| Formula | Space group | Case | measured | Functional | Remark | Result |
|---|---|---|---|---|---|---|
| cubic Fe | Fm-3m, cubic | (1 1 1) face, 5.9-Å-thick slab | Fe (phase not stated): mean surface energy 2.08 J/m² (at melting point) | revPBE | doubtful: it includes the strain energy of another functional's geometry | surface energy 2.32 J/m2 |
| Si2GeSn | R3m | - | - | LAK | - | average DOS within approximately ±0.4 eV of the Fermi level 0.032 states/eV per atom |
| rhombohedral YKS2 | R-3m, rhombohedral | (11-20) face, 6.1-Å-thick slab | - | DFT-PBE | - | EA 2.46 eV |
| monoclinic Nb2Zr4HfN7 | C2/m, monoclinic | - | - | DFT-PBE | - | a 10.61 Å; cell length b 3.204 Å; c-axis lattice parameter 9.663 Å; density 8.403 g cm⁻³; nearest-neighbor distance averaged over all atoms 2.243 Å; β (conventional cell) 95.40 ° |